First-principles data

Task: estimate the BLYP result for Mg3AlGaO6 in R3m.
Answer: atomic volume 11.6 Å³ per atom

Task: estimate the r2SCAN+D3(BJ)-ATM result for Se4O9 in R-3 (-3% (0001) biaxial strain).
Answer: atomic volume 12.1 Å³ per atom